When Nb2PdS6 (C2/m) is calculated with vdW-DF2, the density of electronic states g(E) within roughly 0.2 eV on either side of the Fermi level is 0.152 states/eV per atom.
When InSc2B2N5 (P-1) is calculated with SevenNet-l3i5+D3(BJ) (machine-learned potential), the formation energy from the elements is -0.97 eV atom⁻¹.
When Ga4Ca5Ge (P4/mmm) is calculated with PET-OMat-S (machine-learned potential) (remark: doubtful: it relaxed to a cell whose proportions differ from the given one's by over 8%), the formation energy from the elements is -0.44 eV atom⁻¹.
We ran SevenNet-l3i5 (machine-learned potential) on TiSiP (P4/nmm) and found that its frequency of the lowest Γ-point optical mode (negative values denote imaginary frequencies) is 117.7 cm^-1.
When AlGa7Te2Se6 (P3m1) is calculated with PET-MAD-S 1.6+D3(BJ) (machine-learned potential), the bulk modulus B0 is 30 GPa.
When HfSi (Pnma) is measured, the formation enthalpy is -142.26 kJ/mol. When FeB-type hafnium monosilicide (Pnma) is calculated with rSCAN (remark: doubtful: it includes the strain energy of another functional's geometry), the formation energy from the elements is -0.87 eV atom⁻¹.
When RhIrBaO6 (P312) is calculated with MACE-MPA-0 (machine-learned potential), the frequency of the lowest Γ-point optical mode (negative values denote imaginary frequencies) is 78.63 cm^-1.
When PtTi3Si4 (Pm) (+1.5% uniaxial strain along [001], other dimensions held) is calculated with rSCAN, the density of electronic states g(E) within roughly 0.2 eV on either side of the Fermi level is 0.561 states/eV per atom.
We ran revTPSS on PbGeAs2O8 (C2/m) and found that its me* is 0.48 mₑ.
We ran DFT-HSE06 on Ag2SrSeTe (P3m1) (+3% biaxial strain in the (10-10) plane, other dimensions held) and found that its theoretical bandgap is 1.05 eV.
When CoPt2Mo (Cmcm) is calculated with MACE-MPA-0 (machine-learned potential), the atomic volume is 14.1 Å^3/atom.
We ran r2SCAN+SOC on GaCuPdLa (R3m) and found that its formation energy from the elements is -0.60 eV atom⁻¹.
When ZrTi5S8 (Cmmm) (+3% uniaxial strain along [001]) is calculated with MACE-MPA-0 (machine-learned potential), the atomic volume is 17.1 Å^3/atom.
We ran DFT (LDA) on Mo2WSe4Te2 (P3m1) (remark: doubtful: it includes the strain energy of another functional's geometry) and found that its formation energy from the elements is -0.47 eV atom⁻¹.
We ran DFT-HSE06 on SrBaSe2O8 (P-3m1) and found that its atomic volume is 18.8 Å^3/atom.
When Pt3ReDy2Si4 (P-4m2) is calculated with MACE-MPA-0 (machine-learned potential), the formation energy from the elements is -0.99 eV atom⁻¹.
We ran vdW-DF2 on RbCdInI4Br2 (C2) (remark: doubtful: it relaxed to a cell whose proportions differ from the given one's by over 8%) and found that its atomic volume is 44.7 Å^3/atom.
We ran rev-vdW-DF2 on diphosphorus trisulfide (Pnma) and found that its harmonic mean of the directional hole effective masses is 0.634 mₑ.
We ran PET-OMat-S (machine-learned potential) on GaTi2N (P6_3/mmc) (+1.5% uniaxial strain along [0001]) and found that its atomic volume is 13.3 Å^3/atom.
When NiSb4Te7 (P-3m1) (at 6 GPa) is calculated with rev-vdW-DF2 (remark: doubtful: the average over energy may be far from the value at the Fermi level itself, and can even change the other way), the density of electronic states g(E) within roughly 0.4 eV on either side of the Fermi level is 0.460 states/eV per atom.
We ran r2SCAN+D3(BJ) on CH4As2Te (P21/c) (remark: without LO-TO splitting) and found that its highest optical phonon frequency at Γ is 2197 cm^-1.
We ran SG4 on cobalt diboride (Pmmn) and found that its theoretical bandgap is 0.00 eV.
We ran SevenNet-l3i5 (machine-learned potential) on CaRb2Cl2Br2 (I4/mmm) (remark: without LO-TO splitting) and found that its highest optical phonon frequency at Γ is 254 cm^-1.
We ran MS0 on HfO3 (Cmcm) (+1% biaxial strain in the (010) plane) and found that its theoretical direct band gap is 4.291 eV.
When PdSe2Br6 (P-1) is calculated with SevenNet-0+D3(BJ) (machine-learned potential) (remark: doubtful: it relaxed to a cell whose proportions differ from the given one's by over 8%), the shear modulus (VRH average) is 3.84 GPa, the VRH Young's modulus is 9.92 GPa and the ν_VRH is 0.290.
When Zr2RuGe2 (P4/mbm) (-0.5% uniaxial strain along [110]) is calculated with DFT-HSE06, the theoretical bandgap is 0.00 eV.
We ran r2SCAN+rVV10 on indium bismuthide (P4/nmm) (+1% uniaxial strain along [110]) (remark: doubtful: the k-mesh, or the interpolation on it, may be too coarse) and found that its density of electronic states g(E) within roughly 0.2 eV on either side of the Fermi level is 0.233 states/eV per atom and its average band velocity magnitude at EF is 6.141 10⁵ m/s.
We ran DFT-r2SCAN on Hf2B3C (Imm2) (-1% uniaxial strain along [010]) and found that its atomic volume is 9.5 Å^3/atom.
We ran rev-vdW-DF2 on tin(II) oxalate (C2/c) (-1% biaxial strain in the (001) plane) and found that its energy relative to the unstrained structure is 0.596 meV/atom and its average in-plane stress (tensile positive) is -0.472 GPa.
When Ga2YAg3Se6 (I-4) is calculated with PET-MAD-S 1.6 (machine-learned potential), the C44 is 9.56 GPa, the ν_VRH is 0.408, the longitudinal wave velocity of the polycrystalline aggregate is 3.451 km/s, the transverse elastic wave velocity in the polycrystal is 1.362 km/s and the θD from the mean sound velocity is 153.9 K.
When AlGa4In2P7 (R3m) (at 4.5 GPa) is calculated with TASK, the theoretical direct band gap is 2.185 eV.
We ran DFT-HSE06 on LaCuGe (P63/mmc) and found that its theoretical bandgap is 0.00 eV.